Computed values

Crystal	System	Functional	e²qQ/h of ²⁷Al [MHz]	net unpaired spin inside the atomic Voronoi polyhedron [electrons]
aluminium nitride	N_i–N_i complex, charge -1, spin 1/2, about C1 symmetry, nucleus: Al with 4 N at 1.80 to 1.86 Å, 2.58 Å from the atom with the most spin	PBEsol on HSE06 geometries	5.44	0.015